| Compound | Space group | Case | Theory | Remark | Result |
|---|---|---|---|---|---|
| InGa2N2As | Imm2 | biaxial ε∥ = -1.5%, (001) plane | r²SCAN | - | lowest ω_opt(Γ) (< 0 if imaginary) 66.33 cm⁻¹ |
| IrAl5 | Pmmm | - | r²SCAN | - | d_max from Ir to its first coordination shell 2.862 Å |
| MgLu2Zn | P4/mmm | - | HSE | - | electronic DOS in a window of about ±0.2 eV centered on the Fermi energy 0.579 states/eV per atom; ⟨vF⟩ 4.953 10⁵ m/s; G_Hill 25.15 GPa; polycrystalline Young's modulus (Hill) 64.91 GPa; elastic modulus C11 79.38 GPa; elastic modulus C12 33.20 GPa |
| ScMnAsO | P4/nmm | biaxial ε∥ = -0.5%, (001) plane | r2SCAN+rVV10 | - | volume 14.8 Å3/atom |
| Ga3SiCN3 | Pm | - | AM05 | doubtful: it includes the strain energy of another functional's geometry | E_f -0.58 eV atom⁻¹ |
| Ag2HgGeSe2Te2 | Fmm2 | -3% [100] uniaxial strain | r²SCAN | - | lattice parameter a 8.381 Å; cell length b 8.859 Å; cell length c 12.56 Å; density 6.423 g/cm3; average nearest-neighbour interatomic distance 2.554 Å; distance from selenium to the closest atom in its first coordination shell 2.399 Å |
| NaCuSe | Cmcm | at 8 GPa | r²SCAN | - | mean high-frequency relative permittivity 6.870; long-wavelength index of refraction (isotropic average) 2.621 |
| MgAu2Se4 | I4_1/a | - | optPBE-vdW | - | E_f -0.39 eV atom⁻¹ |